Calculated properties

formula  symmetry  case  method  remark  result
Mg3CdO4  No. 44  -  r²SCAN  without LO-TO splitting  highest zone-center phonon frequency 611 cm-1
Mg2C  Fm-3m  +2.25% biaxial strain in the (110) plane, other dimensions held  r²SCAN  without LO-TO splitting  highest zone-center phonon frequency 402 cm-1
LuScAu2O6  No. 10  -  HSE  -  volume 13.4 Å³/atom
Nb5TaIr2  No. 115  -  GGA-PBEsol  -  density of states within about 0.2 eV of the Fermi level 0.648 states/eV per atom; shear modulus (Hill average) 112.4 GPa; Young's modulus (Hill average) 292.1 GPa; elastic constant C11 462.4 GPa; elastic constant C12 134.8 GPa; elastic constant C13 131.1 GPa
CsErS2  R-3m  -2.4% biaxial strain in the (0001) plane  GGA-PBEsol  -  net magnetic moment 0.75 μB/atom
TaIrPtZn  No. 119  -  SevenNet-l3i5 (machine-learned potential)  -  volume 15.4 Å³/atom
TiNb3CN3  Pm-3m  -  SevenNet-l3i5 (machine-learned potential)  -  lowest optical phonon at the zone centre (negative if imaginary) 55.23 cm⁻¹
Ga3PAs2  Cmc21  -  r2SCAN+SOC  -  volume 21.9 Å³/atom
CdCoSnSe4  No. 82  -  HSE  not the ground state  net magnetic moment 0.43 μB/atom
Ga5B3Sb8  R3m  -  GGA-PBEsol  -  bulk modulus 64 GPa
MgZnSe2  Pmn21  -  TPSS  -  volume 26.1 Å³/atom
HfSeH2  R3m  -2.25% biaxial strain in the (0001) plane  HSE  -  volume 11.5 Å³/atom
ZnAlAsS  No. 160  (10-10) plane strained biaxially by +3%, remaining dimensions unchanged  GGA-PBEsol  -  lowest optical phonon at the zone centre (negative if imaginary) 73.32 cm⁻¹
Sr5CaAs4P2  No. 38  -  TM  doubtful: the gap is so narrow that the bands may be inverted  mean electron effective mass 0.21 m_e
RbKNa2S2  No. 99  -  r²SCAN  -  mean electronic relative permittivity 3.274; long-wavelength refractive index (mean over directions) 1.809; birefringence (extraordinary less ordinary index) 0.007
HfTiSb  No. 129  -  r²SCAN  -  resistivity from phonons at 300 K (in the basal plane) 19.15 μΩ cm; resistivity from phonons at 300 K (along c) 57.31 μΩ cm; electron-phonon coupling constant λ 0.323; electrons' mean free path at 300 K 7.371 nm
NiAu3  No. 123  biaxial ε∥ = -1.5%, (001) plane  MACE-MPA-0 (machine-learned potential)  without LO-TO splitting  highest zone-center phonon frequency 184 cm-1
Sr2Bi2O7  No. 74  -  r2SCAN+D4  doubtful  static dielectric constant 18.2
Sn3STe2  No. 8  -  LC-ωPBE  -  theoretical smallest direct gap 3.907 eV
CoAsO4  No. 12  pressure: 2 GPa  HSE06+D3(BJ)  without LO-TO splitting  highest zone-center phonon frequency 739 cm-1
Mn2SnS4  Cmmm  +2.25% shear strain between [010] and [100]  GGA-PBEsol  -  net magnetic moment 0.00 μB/atom
VFeIrPt  No. 47  -  GGA-PBEsol  doubtful  density of states within about 0.2 eV of the Fermi level 0.711 states/eV per atom; mean Fermi velocity 3.137 10⁵ m/s; spin polarisation near the Fermi level -35.14 %; shear modulus (Hill average) 158.6 GPa; Young's modulus (Hill average) 392.7 GPa; largest spin moment on one atom 2.326 μB
C6N4  No. 14  -  r2SCAN+D3(BJ)  -  longest distance from C to its first shell of neighbours 1.418 Å
AlPtCu4  F-43m  on the lattice of MgPtCu4  HSEsol+SOC  -  theoretical band gap 0.00 eV